{"compound": "C2 Hf1 Zr3", "space_group": "R-3m", "method": "r2SCAN+rVV10", "density ρ [g/cc]": 7.72, "atomisation energy per atom [eV/atom]": 7.43, "D(E_F) [per eV per atom]": 0.296}
{"compound": "Ga1 La1 Se2", "space_group": "Pm", "method": "r²SCAN", "density ρ [g/cc]": 6.09, "E_hull (compound itself excluded from the hull) [meV per atom]": 41, "atomisation energy per atom [eV/atom]": 4.56}
{"compound": "α-osmium tetraphosphide", "experiment": "density 6.78 g/cm³ (r (CdP4 type), 298 K, X-ray density)", "method": "r2SCAN+rVV10", "density ρ [g/cc]": 6.77, "E_hull (compound itself excluded from the hull) [meV per atom]": 16, "atomisation energy per atom [eV/atom]": 5.00}
{"compound": "Bi1 Se2 Y3", "space_group": "P-3m1", "method": "r²SCAN", "density ρ [g/cc]": 6.67, "E_hull (compound itself excluded from the hull) [meV per atom]": 23, "atomisation energy per atom [eV/atom]": 4.98, "D(E_F) [per eV per atom]": 0.39}
{"compound": "Cr5 W11", "space_group": "Pm", "method": "r²SCAN", "density ρ [g/cc]": 15.96, "E_hull (compound itself excluded from the hull) [meV per atom]": 153, "atomisation energy per atom [eV/atom]": 6.41, "D(E_F) [per eV per atom]": 0.37}
{"compound": "MgCu2", "space_group": "Fd-3m", "experiment": "density 5.76 g/cm³ (single crystal, 298 K)", "method": "r²SCAN", "density ρ [g/cc]": 5.96, "E_hull (compound itself excluded from the hull) [meV per atom]": -57, "atomisation energy per atom [eV/atom]": 3.29, "D(E_F) [per eV per atom]": 0.39}
{"compound": "Janus SnSeS", "space_group": "P3m1", "method": "r2SCAN+rVV10", "density ρ [g/cc]": 5.15, "E_hull (compound itself excluded from the hull) [meV per atom]": 14, "atomisation energy per atom [eV/atom]": 3.55}
{"compound": "Sc3TlB", "space_group": "Pm-3m", "method": "LDA", "density ρ [g/cc]": 6.06, "E_hull (compound itself excluded from the hull) [meV per atom]": 114, "D(E_F) [per eV per atom]": 0.96}
{"compound": "Ag1 Cr1 S4 Zr1", "space_group": "Imma", "method": "r²SCAN", "density ρ [g/cc]": 4.38, "E_hull (compound itself excluded from the hull) [meV per atom]": 6, "atomisation energy per atom [eV/atom]": 4.60}
{"compound": "Ho1 O6 Pr3", "space_group": "Ia-3", "method": "r²SCAN", "density ρ [g/cc]": 6.69, "E_hull (compound itself excluded from the hull) [meV per atom]": 22}
{"compound": "Sr2Ca(PO4)2", "space_group": "R-3m", "method": "r²SCAN", "density ρ [g/cc]": 4.18, "E_hull (compound itself excluded from the hull) [meV per atom]": 14, "atomisation energy per atom [eV/atom]": 5.83}
{"compound": "Cu1 Nb1", "space_group": "P4/nmm", "method": "r2SCAN+rVV10", "density ρ [g/cc]": 8.64, "E_hull (compound itself excluded from the hull) [meV per atom]": 180, "atomisation energy per atom [eV/atom]": 5.29, "D(E_F) [per eV per atom]": 1.01}
{"compound": "Ag8 Ga7 O16 Pd1", "space_group": "C2/m", "method": "r²SCAN", "density ρ [g/cc]": 7.32, "E_hull (compound itself excluded from the hull) [meV per atom]": 14, "atomisation energy per atom [eV/atom]": 4.17}
{"compound": "Ca3 Ge4 Pd4", "space_group": "Immm", "method": "r²SCAN", "density ρ [g/cc]": 6.20, "E_hull (compound itself excluded from the hull) [meV per atom]": 26, "atomisation energy per atom [eV/atom]": 4.25, "D(E_F) [per eV per atom]": 0.41}
{"compound": "Ge1 La2 Ni4 Sb3", "space_group": "P-4m2", "method": "r²SCAN", "density ρ [g/cc]": 8.14, "E_hull (compound itself excluded from the hull) [meV per atom]": 16, "atomisation energy per atom [eV/atom]": 4.53, "D(E_F) [per eV per atom]": 0.49}
{"compound": "potassium strontium vanadate", "space_group": "P212121", "system": "spin-paired calculation", "method": "r²SCAN", "density ρ [g/cc]": 3.72, "atomisation energy per atom [eV/atom]": 5.55}
{"compound": "Ca5 Ge3 O11", "space_group": "P-1", "method": "r2SCAN+rVV10", "density ρ [g/cc]": 3.86, "E_hull (compound itself excluded from the hull) [meV per atom]": 9, "atomisation energy per atom [eV/atom]": 5.65}
{"compound": "Cu1 Ni1 Ti1", "space_group": "I4mm", "method": "r²SCAN", "density ρ [g/cc]": 7.46, "E_hull (compound itself excluded from the hull) [meV per atom]": -23, "atomisation energy per atom [eV/atom]": 4.72, "D(E_F) [per eV per atom]": 0.43}
{"compound": "Y6Fe2In", "space_group": "Immm", "method": "r²SCAN", "density ρ [g/cc]": 5.29, "E_hull (compound itself excluded from the hull) [meV per atom]": 42, "atomisation energy per atom [eV/atom]": 4.19, "D(E_F) [per eV per atom]": 0.75}
{"compound": "Mo4FeB3", "space_group": "I4/mcm", "method": "r²SCAN", "density ρ [g/cc]": 8.80, "E_hull (compound itself excluded from the hull) [meV per atom]": 24, "atomisation energy per atom [eV/atom]": 6.11, "D(E_F) [per eV per atom]": 0.47}
{"compound": "C2 U1 W1", "space_group": "Pnma", "method": "r²SCAN", "density ρ [g/cc]": 14.58, "E_hull (compound itself excluded from the hull) [meV per atom]": -161, "atomisation energy per atom [eV/atom]": 7.54, "D(E_F) [per eV per atom]": 0.56}
{"compound": "In4SnS4", "space_group": "Pa-3", "experiment": "In4SnS4 (cubic): density 4.981 g/cm³ (calculated from X-ray cell)", "method": "r²SCAN", "density ρ [g/cc]": 4.75, "E_hull (compound itself excluded from the hull) [meV per atom]": -30, "atomisation energy per atom [eV/atom]": 3.40}
{"compound": "Cl1 Cs1 F3 Sb1", "space_group": "Pbca", "experiment": "Cl1 Cs1 F3 Sb1 (I-42m): density 3.98 g/cm³ (single crystal)", "method": "r²SCAN", "density ρ [g/cc]": 4.08, "E_hull (compound itself excluded from the hull) [meV per atom]": 11, "atomisation energy per atom [eV/atom]": 3.64}
{"compound": "As4 Cd1 In2 Si1", "space_group": "I-42m", "method": "r2SCAN+rVV10", "density ρ [g/cc]": 5.38, "E_hull (compound itself excluded from the hull) [meV per atom]": 4, "atomisation energy per atom [eV/atom]": 3.23}